First-principles data

When the Ca-Zr pair (CaAl–ZrAl) in α-Al2O3 (R-3c, no. 167) (charge +2, spin 1, about C1 symmetry, nucleus: O with 4 Al at 1.87 to 2.19 Å and 1 O at 2.14 Å, with the most spin, mean of 2 alike) is calculated with DD-PBE0 on HSE06 geometries, the isotropic ¹⁷O HFCC is -32.1 MHz, the axial component of the ¹⁷O hyperfine tensor, (A∥ − A_iso)/2 is -42.1 MHz, the ¹⁷O quadrupole coupling constant is -8.87 MHz and the local spin population from Voronoi analysis is 0.510 electrons.
When N on O's site next to Y on Zr's site in ZrSiO4 (I41/amd) (charge 0, spin 1, about Cs symmetry, nucleus: O with 1 Si at 1.60 Å and 2 Zr at 2.14 to 2.28 Å, 2.7 Å from the atom with the most spin, mean of 2 alike) is calculated with PBEsol on HSE06 geometries, the isotropic ¹⁷O HFCC is -1.04 MHz, the axial component of the ¹⁷O hyperfine tensor, (A∥ − A_iso)/2 is -3.79 MHz and the local spin population from Voronoi analysis is 0.045 electrons.